With GGA-PBEsol, we obtain for the (11-20) surface of SrAuAs in P-6m2 (11.0 Å film) a surface energy per unit area of 0.86 J/m².
Calculations on the (100) surface of YScInN3 in P4/nmm (9.9 Å film) with HISS (remark: doubtful: it includes the strain energy of another functional's geometry) yield a surface energy per unit area of 2.26 J/m².